Calculated properties

r²SCAN+rVV10 gives Ta2NO7 (space group P-1) a ΔH$_{f}$ of -2.23 eV atom⁻¹.
r2SCAN gives CuGaAl2O5 (space group P3m1) a calculated smallest valence-to-conduction band separation at the same k-point of 2.97 eV.
r2SCAN gives the indium boride InB (space group P2$_{1}$) a ΔH$_{f}$ of 0.09 eV atom⁻¹.
r2SCAN gives the nickel aluminum sulfide Ni$_{4}$AlS$_{4}$ (space group P-43m) a largest atomic magnetic moment of 0.89 Bohr magnetons, a net magnetization of 0.34 T, an absolute spin polarisation at the Fermi level of 4 % and a min(E$_{non}$-FM) − E$_{FM}$ of 17.6 meV per magnetic atom.
r2SCAN predicts that V$_{3}$BO (space group Cmcm) has a D$_{calc}$ of 5.87 g/cc, a decomposition energy (negative if stable) of 121 meV atom⁻¹, an E$_{coh}$ per atom of 5.80 eV atom⁻¹ and a N(E$_{F}$) of 0.33 per eV per atom.
r²SCAN+DMFT at 600 K with a fixed double counting, paramagnetic predicts that intermetallic Sc$_{4}$MgMn (space group F-43m) (double counting: fixed, bands: r2scan, kelvin: 600) has a DMFT gap in the paramagnetic phase of 0.0 eV, a largest long-lived local moment of the paramagnet along a single axis from dynamical mean-field theory of 1.39 Bohr magnetons and a largest unscreened (instantaneous) local moment along one axis within DMFT of 2.44 Bohr magnetons.
r²SCAN+rVV10 gives the lanthanum zinc nickel sulfide La$_{2}$ZnNiS$_{5}$ (space group Pnma) a ΔH$_{f}$ of -1.69 eV atom⁻¹.
r²SCAN+U gives the copper aluminum fluoride Cu$_{5}$Al$_{3}$F$_{24}$ (space group C2/m) a G of 48 GPa and a Young modulus of 118 GPa.